Computed values

Formula  Space group  Case  Theory  Remark  Magnetic moment on the Al atom [Bohr magnetons]  Magnetic moment on the Co atom [Bohr magnetons]
Cu  Fm-3m  Al-Co pair (Al on Cu's site and Co on Cu's site), 108-site supercell, 4.38 Å apart, on lattice sites 4.37 Å apart, sharing 2 host neighbours  DFT-r2SCAN  a lower filling of the d orbitals may be missing  0.00  1.87